{"compound": "ZnTi₃N₂", "space_group": "P6₃/mmc", "method": "r²SCAN", "ρ [g/cm^3]": 5.53, "decomposition energy (negative if stable) [meV per atom]": 43, "atomization energy per atom [eV per atom]": 5.58, "DOS at the Fermi level [per eV per atom]": 0.38}
{"compound": "K2VTe3O12", "space_group": "R-3m", "system": "(11-23) surface", "method": "r²SCAN", "specific surface energy [J/m²]": 0.78}
{"compound": "Pb₄BiFeTi₄O₁₅", "space_group": "Cmm2", "method": "r2SCAN+U", "V/N [A^3/atom]": 13.4}
{"compound": "Nb₄V₂Si₅", "space_group": "Ibam", "method": "r²SCAN", "formation energy per atom [eV per atom]": -0.68}
{"compound": "Nb₇Mo₅", "space_group": "Cmmm", "method": "r²SCAN", "compression modulus [GPa]": 213}
{"compound": "GaOF", "space_group": "Pmn21", "method": "phonons at Γ and the response to a field (r2SCAN)", "low-frequency dielectric constant used as input to AMSET": 12.4, "effective polar-mode energy Epo [meV]": 59}
{"compound": "L21 Co₂NbAl(211) surface", "method": "r²SCAN", "E_vac − EF [eV]": 3.91}
{"compound": "arsenopyrite-type FeAsTe", "method": "AMSET without the carriers' screening of phonons (r2SCAN's bands fitted to HSE06's, with spin-orbit coupling)", "μe (AMSET, 600 K) [cm² V⁻¹ s⁻¹]": 16, "n-type PF_max at 600 K calculated with AMSET [μW/(cm K²)]": 81.5, "Seebeck coefficient calculated with AMSET at 600 K and an electron concentration of 10¹⁹ cm⁻³ [μV/K]": -587, "peak n-type ZT at 600 K with an assumed lattice thermal conductivity": 2.01, "AMSET electron mobility along the second-best axis at 600 K [cm² V⁻¹ s⁻¹]": 15, "inverse electron lifetime due to polar phonons in the impurity-free crystal at 600 K [per ps]": 61.2}
{"compound": "Zr4CN", "space_group": "I41md", "system": "(110) surface", "method": "r²SCAN", "specific surface energy [J/m²]": 2.45}
{"compound": "Fe₄(PO₄)₃", "space_group": "Cc", "method": "r2SCAN+U", "ρ [g/cm^3]": 3.75, "decomposition energy (negative if stable) [meV per atom]": 16}
{"compound": "Sb₄S₃", "space_group": "Pnma", "method": "r2SCAN+D4", "formation energy per atom [eV per atom]": -0.15}
{"compound": "Mn5OF11", "space_group": "P1", "method": "r2SCAN+U", "V/N [A^3/atom]": 13.4}